Simulation summary

compound, system, method, remark, O 1s BE shift (initial state only) vs. mean O BE of the defect-free film [eV], "O 1s binding energy shift without final-state effects, relative to the same atom in the absence of the defect [eV]"
low-density amorphous InGaZnO4 (5.53 g/cm³), "O atom (bonded to 1 In and 2 Ga; 3.45 Å from the defect) at an O vacancy (charge +2; the missing O was bonded to 2 In, 1 Ga and 1 Zn; nearest metals Ga at 2.2 Å, In at 2.3 Å, In at 2.6 Å, Zn at 3.7 Å and Zn at 3.7 Å)", r2SCAN meta-GGA, "not checked against measurements; a learned potential made the glass; includes a lasting rearrangement of the glass; without the cell's charged background, about 0.2 eV higher per unit of positive charge; with the core hole its sign may differ", 0.07, -0.30